According to r²SCAN, tetragonal intermetallic YMgPb in P4/nmm has a largest atomic moment of 0.29 μB, a magnetisation of 0.12 T, a size of the spin polarisation at Fermi level of 7 % and a lead of parallel spins over the best other order of 21 meV per magnetic atom.

At the GGA-PBE level, TaSi2 in I4/mmm (element: Ta) shows a field gradient Vzz at Ta of -2.49 10²¹ V/m², an asymmetry η of the gradient at Ta of 0.00, a quadrupole coupling of ¹⁸¹Ta of 191.10 MHz and a frequency of ¹⁸¹Ta's highest NQR line of 40.90 MHz.

According to HSE06, trigonal intermetallic Zr3Rh2IrBi3 in P3m1 has a calculated least direct gap of 1.44 eV.

According to r²SCAN, rhombohedral K3AsSeS3 in R3c has a density of 2.60 g/cm³, an energy above competing phases of 11 meV/atom and a cohesive energy of 3.12 eV/atom.